| crystal | space group | system | theory | result |
|---|---|---|---|---|
| LaPdSn | P-6m2 | - | BEEF-vdW | V/N 25.8 Å3/atom |
| WPt2 | I4/mmm | - | DFT (PBEsol) | lowest zone-center optical phonon frequency (negative if imaginary) 75.61 cm-1 |
| Na2ScAsS4 | P2/m | - | MACE-MPA-0 (machine-learned potential) | formation energy per atom -1.14 eV/atom |
| CdIn2SiN4 | I-42m | under an applied pressure of 15 GPa | DFT (r2SCAN) | computed energy band gap 1.10 eV |
| Rb3Ag3Sb2 | R-3m | - | DFT (r2SCAN) | calculated density 5.030 g cm⁻³; mean nearest-neighbour distance 3.135 Å; lattice constant a 6.397 Å; lattice parameter c 23.01 Å; mean interatomic distance between rubidium and its 14 nearest neighbouring atoms 3.942 Å |
| CaAg2S2 | P-3m1 | - | DFT (r2SCAN) | calculated density 5.123 g cm⁻³; mean nearest-neighbour distance 2.682 Å; lattice constant a 4.178 Å; lattice parameter c 6.861 Å; average of the 6 shortest interatomic distances from the Ca site 2.865 Å |
| Ti6Ga2As | P-62m | - | DFT (PBEsol) | formation energy per atom -0.60 eV/atom |
| BaNi3 | R-3m | -2% strain applied along the [0001] axis | hybrid DFT (HSE06) | average DOS within approximately ±0.2 eV of the Fermi level 0.552 states/eV per atom; average band velocity magnitude at E_F 4.469 10⁵ m/s; E_strained − E_unstrained 2.831 meV atom⁻¹; stress along the uniaxial loading direction (positive for tension) -2.440 GPa |
| BaPd2Sn2 | P-1 | - | DFT (PBEsol) | V/N 24.5 Å3/atom |
| Li2Nb2Se3Te | P3m1 | - | DFT (PBEsol) | hole effective mass (harmonic mean over directions) 0.710 m0; VRH shear modulus G 46.27 GPa; Hill Young's modulus E_H 113.0 GPa; stiffness matrix element C11 149.7 GPa; stiffness matrix element C12 37.58 GPa |
| Rb3LuBrCl5 | P1 | - | HISS | V/N 35.6 Å3/atom |
| NbRh3Al2 | P4/mmm | - | hybrid DFT (HSE06) | average DOS within approximately ±0.2 eV of the Fermi level 0.256 states/eV per atom; VRH shear modulus G 120.7 GPa; Hill Young's modulus E_H 308.5 GPa; stiffness matrix element C11 395.5 GPa; stiffness matrix element C12 151.2 GPa; stiffness matrix element C13 149.7 GPa |